Simulation summary

Task: estimate the r2SCAN+rVV10 result for the reaction C2H5* → H* + C2H4(g) (β-hydride elimination; the group's β H atom goes to the Ge atom that bore the alkyl) at the two atoms of one dimer (Ge-C2H5 and Ge-H) on otherwise H-terminated 1 ML Ge on Si(001)-(2×1) (2.36 nm² cell).
Answer: new H-Ge bond length in the product 1.54 Å